{"formula": "Si5C3", "sg": "Pm", "case": "Bi-for-Si substitution (site 4 of 5), 1 in 20", "xc": "GGA-PBEsol", "energy of substitution [eV]": 3.61}
{"formula": "Ac2O2BrCl", "sg": "P4mm", "case": "I substituting for Cl, 1 in 4", "xc": "r²SCAN", "lattice constant a [angstrom]": 4.289, "lattice parameter c [angstrom]": 7.646, "⟨d_NN⟩ (dopant site, 18-fold coordination) [angstrom]": 3.765, "ΔV_atom/V_atom [%]": 3.757}
{"formula": "(110) L21 Co2MnSi surface", "case": "7.9 Å film", "xc": "GGA-PBEsol", "work function φ [eV]": 4.88}
{"formula": "Ag2PdSn", "sg": "Pmn21", "xc": "GGA-PBEsol", "formation energy per atom [eV per atom]": -0.22}
{"formula": "In4NPAs2", "sg": "P1", "case": "neutral N vacancy defect, 32-atom cell, from the pure elements", "xc": "SevenNet-l3i5 (machine-learned potential)", "defect formation energy [eV]": 0.16}
{"formula": "Na2S", "sg": "Pnma", "case": "(001) surface, 12.5 Å film", "xc": "GGA-PBEsol", "electron affinity [eV]": 1.99}
{"formula": "In5AlP6", "sg": "Pm", "xc": "GGA-PBE", "formation energy per atom [eV per atom]": -0.29}
{"formula": "HfSnSe4", "sg": "P2/m", "xc": "PBE+D3(BJ)", "formation energy per atom [eV per atom]": -0.80}
{"formula": "TiCrV2O8", "sg": "C2/m", "xc": "LDA", "remark": "doubtful", "V/N [A^3/atom]": 11.0}
{"formula": "La2Ni2In", "sg": "P4/mbm", "case": "(100) surface, 11.3 Å film", "xc": "GGA-PBE", "remark": "doubtful: it includes the strain energy of another functional's geometry", "surface formation energy [J/m^2]": 1.04}
{"formula": "(110) niobium phosphide surface", "sg": "I41md", "case": "3.5 Å film", "xc": "HSE", "work function φ [eV]": 4.24}
{"formula": "(110) carbon surface", "sg": "Fd-3m", "case": "20.1 Å film, hydrogen-capped", "lab value": "bulk C (diamond, Fd-3m): smallest direct gap = 7.4 eV (300 K)", "xc": "HSE06@PBE", "theoretical lowest direct bandgap [eV]": 2.667}
{"formula": "CdHgSSe", "sg": "P3m1", "xc": "GGA-PBE", "formation energy per atom [eV per atom]": -0.38}
{"formula": "Ta2NbCo8Al", "sg": "C2/m", "xc": "MACE-MPA-0 (machine-learned potential)", "formation energy per atom [eV per atom]": -0.25}
{"formula": "Zr4Co7Ge6", "sg": "Im-3m", "case": "Ta-for-Zr substitution, 1 in 8", "xc": "rev-vdW-DF2", "mean density of states in a window of roughly ±0.4 eV centred on E_F [states/eV per atom]": 0.590}
{"formula": "MoWO6", "sg": "P4mm", "xc": "r²SCAN0", "remark": "doubtful: it includes the strain energy of another functional's geometry", "enthalpy of mixing ΔH_mix from the P4/nmm end members WO3 and MoO3 [meV atom⁻¹]": 2.920}